α-cristobalite SiO2(101) slab bearing 4.9 single silanols (≡Si-OH) per square nanometer of surface, band of the C-C stretch of CH3 bonded to C (the 3rd highest in wavenumber of 3 such; 2 modes per cell) at the reacting site after the step O-H* + Mo(NtBu)2(NMe2)2 → O-Mo(NtBu)2(NMe2)* + HNMe2, cell area 1.6 nm² / rev-vdW-DF2 (remark: the product may have lower forms) / d_avg of the bonds involved in the stretching mode 1.538 Å